Simulation summary

Compound  Space group  System  Method  Remark  Result
HfSi2  C2/c  In substituting for Hf, 1 in 10  GGA-PBEsol  -  substitution energy 4.90 eV
ordered Cd₀.₂Hg₀.₈Se₀.₄Te₀.₆  R3m  (112̄0) face, film 9.0 angstroms in thickness  LDA  -  surface formation energy 0.33 J m⁻²
Al3 Cu1 Ni1 Pt1  P3m1  Cd atom occupying a Cu lattice site, 1 out of 6  MS-PBEl  -  electronic DOS in a window of about ±0.4 eV centered on the Fermi energy 0.269 states/eV per atom
delafossite CuGaO₂  -  Pd atom occupying a Cu lattice site, 25% Pd-doped  mTASK  -  total spin magnetic moment of the cell 1 Bohr magnetons; largest atomic spin magnetic moment 0.452 Bohr magnetons
ordered SnGe₁.₅Si₀.₅N₄  R3m  neutral Sn antisite on the Ge site, calculated in a cell of 28 atoms  r²SCAN  -  average outward displacement of the defect's nearest neighbors 0.090 Å; maximum displacement of a host atom from its unrelaxed position 0.105 Å
Ge3 Ni2 Zr2  Cmcm  (110) face, film 7.6 angstroms in thickness  N12  -  electronic DOS in a window of about ±0.2 eV centered on the Fermi energy 0.711 states/eV per atom
Al1 As1 In5 N5  P3m1  Si atom occupying an Al lattice site, 1 out of 4  GGA-PBEsol  doubtful  substitution energy 1.22 eV
Fe1 Ir1 Ti2  Fm3̄m  (110) face, film 8.5 angstroms in thickness  rMS-RPBEl  doubtful: it includes the strain energy of another functional's geometry  surface formation energy 2.26 J m⁻²